First-principles data

With r2SCAN, we obtain for C12H9NOS2 [P21/c] a hole mass (harmonic mean over directions) of 1.916 m_e.
Calculations on MnInF6 [R-3m] with PBEsol+SOC yield a net magnetic moment of 0.29 μB per atom.